DFT results

- a-InGaZnO$_4$, O atom (of a hydroxyl; neighbours Ga at 1.93 Å (which has 4 O), Ga at 1.95 Å (5 O); H at 0.978 Å; 0.98 Å from the defect) at interstitial H (charge +1; as a hydroxyl; nearest metals Ga at 2.4 Å, Ga at 2.5 Å, Zn at 2.7 Å, Ga at 3.0 Å and Ga at 3.1 Å): r2SCAN ΔSCF (remark: a learned potential made the glass; without the cell's charged background, about 0.2 eV higher per unit of positive charge) core-level O 1s binding-energy shift (relative to its element's mean in the defect-free film) 2.29 eV